Simulation summary

Q: What does r2SCAN give for Sc3GaN4 (C2/m, #12) (at the lattice parameters of Sc3InN4)?
A: The average nearest-neighbor distance is 2.249 Å and the mean bond length between the Ga site and its 6 nearest neighbours is 2.251 Å.